Computed values

We ran transition-state theory on r²SCAN+rVV10 (no better than guessing on published processes) on the initial uptake of RuO4 after the inhibitor trichloro(propyl)silane (100 Pa; a full layer wherever it stays) on bare TiN(100) vs. a-SiO₂, σ(OH) = 4.1 nm⁻² (P_prec = 10 Pa) (remark: this method missed its lab check on sticking probabilities; first steps on ideal surfaces, not a film's selectivity; one patch of a glass that a learned potential made; the limits are for a further step that takes 1 s or no time; the slab has a lower form; this approach missed its lab check on selectivity; uptake on TiN(100) may be too high) and found that its lower bound on log10 of the TiN(100):SiO₂ uptake-rate ratio at 250 °C is 10.0, its lower bound on log10 of the TiN(100):SiO₂ uptake-rate ratio at 350 °C is 9.1, its upper-bound log10 uptake-rate ratio TiN(100)/SiO₂ at 250 °C is 22.0 and its upper-bound log10 uptake-rate ratio TiN(100)/SiO₂ at 350 °C is 21.1.